Computed values

1. Ni3Fe3O8 (space group R-3m), transition: Curie: r2SCAN linear response, Monte Carlo Curie temperature from linear response 799 K